Calculations on Ir2Y in No. 194 with DFT (PBEsol) yield a density of states within about 0.4 eV of the Fermi level of 0.583 states/eV per atom.